Calculated properties

Formula, Symmetry, System, Functional, Mean distance from Pb to its 6 nearest neighbours [Å]
orthorhombic Pb3Fe2Mn4Ge3, "Pmmm, no. 47", 1/1 superlattice, GGA-PBEsol, 2.658